First-principles data

Within r2SCAN meta-GGA, Y2TaReN6 (C2) is found to have a ρ_calc of 6.79 g cm⁻³, a ΔE vs. competing phases of -6 meV/atom and an energy of cohesion of 6.44 eV/atom.

Within r2SCAN meta-GGA, V₂FePt₃ (C2/m, No. 12) is found to have a ρ_calc of 14.47 g cm⁻³, a ΔE vs. competing phases of 29 meV/atom, an energy of cohesion of 5.74 eV/atom and a Fermi-level density of states of 0.68 per eV per atom.

FeB-type YNi was studied in r2SCAN meta-GGA, where its ρ_calc equals 6.10 g cm⁻³, its ΔE vs. competing phases equals -27 meV/atom, its energy of cohesion equals 4.76 eV/atom and its Fermi-level density of states equals 0.70 per eV per atom.

gurimite (Ba₃V₂O₈) was studied in r2SCAN+U, where its ρ_calc equals 5.16 g cm⁻³ and its ΔE vs. competing phases equals -140 meV/atom. Experiment gives it a density of 5.2 g/cm³ (Sr3(PO4)2 type, single crystal, X-ray density, X-ray diffraction).

CsRbCoO₃ (Ama2, No. 40) was studied in r2SCAN+U, where its ρ_calc equals 4.27 g cm⁻³ and its ΔE vs. competing phases equals 11 meV/atom.

RbVO3 (Pbcm) was studied in r2SCAN+rVV10, where its ρ_calc equals 3.68 g cm⁻³ and its energy of cohesion equals 5.44 eV/atom.

Within r2SCAN+rVV10, AgAuCl₂ (P4₁22, No. 91) is found to have a ρ_calc of 6.34 g cm⁻³, a ΔE vs. competing phases of 48 meV/atom and an energy of cohesion of 2.86 eV/atom.

Within GGA-PBEsol, NiHfS2 (P3m1) is found to have a ρ_calc of 7.68 g cm⁻³ and a Fermi-level density of states of 0.05 per eV per atom.